Computed values

Calculations on a (010) film of Ru2PtGa3 (about 13 Å thick ({110} on the underlying cubic axes)) with r²SCAN yield a work function φ of 4.75 eV.
With r²SCAN, we obtain for cobalt-site indium in Co<sub>2</sub>ZrSi<sub>2</sub> (I4/mmm) (1 out of 10) a cell length a of 3.754 Å, a unit cell dimension c of 9.791 Å, a ⟨d<sub>NN</sub>⟩ (dopant site, 4-fold coordination) of 2.477 Å and a ΔV<sub>atom</sub>/V<sub>atom</sub> of 3.897 %.
Calculations on the Mg<sub>2</sub>Ir<sub>3</sub>Sb (10-10) surface (P-3m1) (7.7 Å thick) with r²SCAN yield a N(E) within ~0.2 eV of E<sub>F</sub> of 0.582 states/eV per atom.
With HSE06, we obtain for Y4AlCl5 (010) (C2/m) (slab thickness = 3.7 Å) a theoretical bandgap energy of 0.52 eV.
With r²SCAN, we obtain for NbV<sub>3</sub>Cu<sub>8</sub> (C2/m) a theoretical bandgap energy of 0.00 eV.
Calculations on oxygen-site silicon (site 6 of 8) in BiNbO<sub>4</sub> (P-1) (1 out of 16) with SevenNet-l3i5 (machine-learned potential) yield a substitution energy E<sub>sub</sub> of 5.02 eV.
With r²SCAN, we obtain for Si substituting for Ti in ilmenite NiTiO3 (R-3) (1 in 8) (remark: not the ground state) a net spin magnetic moment per cell of 16 μ_B and a maximum local spin moment of 1.658 μ_B.
Calculations on nickel-site cobalt in HfNi<sub>2</sub>As<sub>2</sub> (P-3m1) (1 out of 12) with PBEsol+DMFT yield a largest long-lived d-shell local moment in the paramagnetic state of 0.399 μ_B and a highest instantaneous on-site magnetic moment of the d electrons of 1.437 μ_B.